Within DFT (r2SCAN), an aluminum substitutional on indium adjacent to a nitrogen substitutional on oxygen in bixbyite indium oxide [Ia-3, no. 206] (charge +2, C1 symmetry, local vibrational mode: the 2nd highest of 3 found about its light atoms, shared by the defect's Al and N) is found to have a fractional contribution of the defect's nitrogen atom to the kinetic energy of the mode of 0.53, a fractional contribution of the defect's aluminum atom to the kinetic energy of the mode of 0.36 and a tilt of the defect N atom's oscillation direction away from ⟨100⟩ of 19 deg. interstitial Rh in low-density vitreous SiO2 (Fermi level at the middle of the band gap) was studied in r2SCAN+rVV10 on r2SCAN geometries (remark: not checked against measurements; the glass is a bond-switching model), where its minimum-energy charge state q equals 1 e. Within HSE06 ΔSCF on r2SCAN+rVV10 geometries, an O atom (bonded to C, and to Zr of the surface) of intact adsorbed CoCp(CO)2 on hydroxylated monoclinic ZrO2(-111), with 4.5 bridging OH per nm² (coverage 0.75 per nm²) (remark: its lab check passed, but had no case like this; less sure, as electrons probably drifted into a level that the hole pulls down) is found to have an O 1s BE (vs. E_vac of the adsorbate-free surface, one-point calibration to experiment) of 538.71 eV and an O 1s core-level shift with respect to the substrate line of 4.08 eV. Within LAK on r2SCAN geometries, an O atom (neighbours In at 2.06 Å (which has 4 O), In at 2.18 Å (5 O), In at 2.20 Å (6 O); 3.26 Å from the defect) at an O vacancy holding one H (charge 0; as H on metal; the missing O was bonded to 2 In and 2 Ga; nearest metals Ga at 2.0 Å, Ga at 2.0 Å, In at 2.5 Å, In at 2.5 Å and In at 3.5 Å) in amorphous oxide with a metal composition of In:Ga:Zn = 2:3:1 (remark: not checked against measurements; a learned potential made the glass; this form is never the stable one in HSE06) is found to have an oxygen-17 isotropic hyperfine coupling (HFC) of -45.8 MHz, a principal ¹⁷O hyperfine coupling constant of smallest magnitude of -36.5 MHz, a principal ¹⁷O hyperfine coupling constant of intermediate magnitude of -37.1 MHz and a ¹⁷O hyperfine principal value (largest in magnitude) of -63.8 MHz. Within PBEsol on rescaled r2SCAN geometries, interstitial oxygen in CNTi2 [I4_1/amd, no. 141] (O on the N site with the host atom pushed off it, p(H2O) = p(H2) = 1 bar, assuming no compound formation) (remark: not checked against measurements; the lowest interstitial has a host atom off its site, which may take a high barrier to reach; in the undisturbed crystal it would dissolve less, bind to vacancies much more strongly and perhaps move faster) is found to have a common logarithm of the equilibrium O-to-host atom ratio in solid solution at 100 °C of -39.8, a common logarithm of the equilibrium O-to-host atom ratio in solid solution at 400 °C of -22.8 and a common logarithm of the equilibrium O-to-host atom ratio in solid solution at 800 °C of -14.8. Within RPBE//rev-vdW-DF2, SiHCl3(ads) → SiCl3(ads) + H(ads) on Si-terminated PtSi(011), axes b < a < c, at an Pt precoverage of 17.7 nm⁻² (supercell area of 1.58 nm²) (remark: an adsorbed state may be short-lived; it may split as it lands; the saddle is mainly another motion than the bond's breaking; the reactant is unbound in this method, so this means little) is found to have a forward barrier Ea,fwd, referenced to the adsorbed reactant of 0.03 eV. Within r2SCAN+rVV10, a wurtzite-phase ZnO(0001) layer between two nickel (111) contacts held at the same potential (8 cation planes thick, fcc Ni strained to fit the film, abrupt single-domain model, at the interface that the polarization points toward) (remark: not checked against measurements) is found to have an areal number density of film Zn to electrode Ni contacts of 33.3 per nm², a length of the shortest contact between zinc in the film and nickel in the electrode of 2.45 Å and an interatomic distance averaged over Zn(film)···Ni(electrode) contacts of 2.70 Å. Within DFT (r2SCAN), an O atom (bonded to 1 In and 2 Ga; 3.00 Å from the defect) at an O vacancy with one H 2.1 Å away (charge -1; as H on metal; the missing O was bonded to 2 Ga and 1 Zn; the metals nearest to the vacant site are Ga at 1.4 Å, Ga at 1.4 Å, Zn at 1.9 Å, Ga at 3.8 Å and In at 3.8 Å) in amorphous InGaZnO4 with a low mass density of 5.24 g cm⁻³ (remark: such values missed their lab check; a learned potential made the glass; metals trap two of the electrons, and in HSE06 such forms are almost never as stable as charge +1) is found to have a ¹⁷O quadrupole coupling constant (C_Q) of 4.16 MHz and a quadrupole asymmetry parameter η of 0.38.